Computed values

Ti₂AlC (P6₃/mmc), N bound to the C vacancy, N next to 6 Ti / r2SCAN meta-GGA / shortest N-Ti distance: 2.09 Å / distance of N from the nearest ideal C site (a vacated one): 0.00 Å